Crystal, Space group, Case, Functional, Remark, Result
"Ge(110), with one H on each top Ge atom", -, "etch step (*Ge)(*GeH)2Ge(OH) + HF(g) → (*GeH)2GeF(OH) + *GeH (HF breaking the Ge-Ge back bond), 1.36 nm² cell", transition-state theory on RPBE//r²SCAN+rVV10, r2SCAN+rVV10 missed its lab check on barriers, "log10 of the rate of crossing the barrier in s⁻¹ (from the gas at 1 Torr, per free site, 25 °C) -21.7; log10 of the rate of crossing the barrier in s⁻¹ (from the gas at 1 Torr, per free site, 250 °C) -11.0; log10 of the rate of crossing the barrier in s⁻¹ (from the gas at 1 Torr, per free site, 600 °C) -5.2; log10 of the rate constant of crossing the barrier in s⁻¹ (from the adsorbed state, 25 °C) -16.6; log10 of the rate constant of crossing the barrier in s⁻¹ (from the adsorbed state, 250 °C) -4.1"
Ga-Zn-O in the amorphous phase (Ga:Zn at. ratio 1:1), -, "Ga atom (with a share of the trapped electrons; neighbours O at 1.87, 1.88 and 1.95 Å; nearest metal Zn at 2.39 Å; 1.68 Å from the defect) at an O vacancy (charge 0; the missing O was bonded to 2 Ga and 1 Zn; nearest metals Ga at 1.7 Å, Zn at 1.9 Å, Ga at 2.9 Å, Ga at 3.0 Å and Ga at 3.6 Å)", r²SCAN ΔSCF, not checked against measurements; a learned potential made the glass; includes a lasting rearrangement of the glass, core-level Ga 2p binding-energy shift (relative to its element's mean in the defect-free film) -0.42 eV
hydroxyl-terminated hexagonal La2O3(0001) with a surface OH density of 10.0 nm⁻², -, "surface O atom (bonded to H and 2 La; 0.1 Å above the adsorbate-free surface's top heavy atom) beside the adsorbed product of the step O-Zr(NEtMe)3* + H2O → O-Zr(NEtMe)2(OH)* + HNEtMe (earlier: Zr(NEtMe)4 binds at O-H and loses NEtMe as HNEtMe), adsorbed at an areal density of 0.83/nm²", r²SCAN ΔSCF on r²SCAN+rVV10 geometries, "its lab check passed, but had no case like this; one of several forms of this termination; the surface is metastable, as it has a lower form; the product may have lower forms; a little less sure, as it converged slowly", "core-level O 1s binding energy (from the vacuum level of the adsorbate-free surface, calibrated to one measured line) 534.40 eV"
non-crystalline In2O3, -, "O atom (of a hydroxyl; neighbours In at 2.15 Å (which has 6 O), In at 2.25 Å (6 O), In at 2.27 Å (6 O); H at 0.992 Å; 0.99 Å from the defect) at interstitial H (charge +1; as a hydroxyl; nearest metals In at 2.6 Å, In at 2.6 Å, In at 2.6 Å, In at 2.7 Å and In at 2.8 Å), spectrum broadened by 1 eV, photon energies calibrated using the experimental ZnO peak", r²SCAN with half a core hole, such values missed their lab check; a learned potential made the glass, onset of the O K-edge absorption (where the cross-section reaches 0.25 Mb) 533.50 eV; centroid of the O K-edge absorption (over 528 to 548 eV) 540.01 eV; peak energy of the O K-edge absorption (1st of 3 peaks) 535.0 eV; peak energy of the O K-edge absorption (2nd of 3 peaks) 539.1 eV; peak energy of the O K-edge absorption (3rd of 3 peaks) 541.1 eV
the reaction Si2Cl6* → 2 SiCl3* on Si-terminated CoSi2(111) precovered with 5.4 Co per nm², -, 1.12 nm² cell, harmonic transition-state theory on optB88-vdW//rev-vdW-DF2, "the same calculation in rev-vdW-DF2 missed its lab check on clean surfaces' barriers; the path may rise further; only an estimate, as no saddle converged; may be too fast, as any rise to the separated fragments isn't counted", log10 of the forward rate constant in s⁻¹ (200 °C) 11.3; log10 of the forward rate constant in s⁻¹ (300 °C) 11.5; log10 of the forward rate constant in s⁻¹ (400 °C) 11.6; log10 of the reaction probability per collision from the gas (300 °C) 0.0
"P42/nmc tetragonal Hf0.5Zr0.5O2, Tm on 6.25% of cation sites, compensating O vacancies on 1.56% of O sites", -, "σ = 0, single SQS configuration, Hf15Zr15Tm2O63", LDA, the same calculation in r2SCAN+rVV10 missed its lab check, energy relative to the polar Pca21 phase 3.5 meV per formula unit
non-crystalline Ga2O3, -, "Ga atom (bonded to 4 O; 3.12 Å from the defect) at an O vacancy (charge 0; the missing O was bonded to 3 Ga; nearest metals Ga at 1.4 Å, Ga at 1.6 Å, Ga at 2.3 Å, Ga at 3.1 Å and Ga at 3.6 Å)", r2SCAN, such values missed their lab check; a learned potential made the glass, quadrupole coupling C_Q of ⁷¹Ga -14.2 MHz; field-gradient asymmetry η 0.82
α-GaN, -, "Ca on the Ga site neighboring Ca on the Ga site (CaGa–CaGa), charge -1, spin 1/2, about Cs symmetry, nucleus: Ga with 4 N at 1.91 to 1.94 Å, 1.91 Å from the atom with the most spin, mean of 2 alike", PBEsol on HSE06 geometries, -, quadrupole coupling eQVzz/h of ⁶⁹Ga 9.70 MHz; net spin on the atom (in its Voronoi cell) -0.002 electrons
chlorine incorporated in place of oxygen in an amorphous Ga-Zn-O network (Ga-to-Zn ratio of 1 to 2), -, at an O site with original bond lengths of 1.83 and 1.85 Å (Ga–O) and 1.99 Å (Zn–O), HISS, a learned potential made the glass; not checked against measurements; one site in one model; includes a lasting rearrangement of the glass, "Fermi level, counted upwards from the conduction band minimum, at which the ion takes two electrons and parts into a neutral O vacancy and a distant ion (charge +1) -0.13 eV"
polar Pca2₁ ZrO2 with cation-site fractions of 6.25% Ca and 12.5% Ta, -, "σ = 0, Zr26Ta4Ca2O64 SQS (one configuration), homogeneous P reversal through P4_2/nmc", HSE06 on r²SCAN+rVV10 geometries, not checked against measurements, switching barrier 30.8 meV per formula unit
inverse spinel O4SnZn2, P4_122, "Li on the Zn site (LiZn), lattice site of multiplicity 4 and Wyckoff letter a, bonded to 6 O, bond lengths averaging 2.12 Å", r²SCAN with HSE06 band edges, this method missed its lab check, highest stable charge 1 e; lowest stable charge -1 e
cubic diamond (C), -, "substitutional N atom (NC), total magnetic moment 0 μB for q = +1 and 1 μB for q = 0", HISS, "the carrier changes its orbital on the way; from an extrapolated curve; such barriers missed their lab check, and real ones can be far lower", classical capture barrier from the configuration-coordinate curves (electron capture at charge +1) 0.00 eV